Ag<sub>2</sub>Zn<sub>3</sub>Al<sub>4</sub> (P3m1, No. 156) / r²SCAN / R at λ = 450 nm: 91 % / R at λ = 550 nm: 91 % / R at λ = 633 nm: 90 % / R at λ = 650 nm: 90 %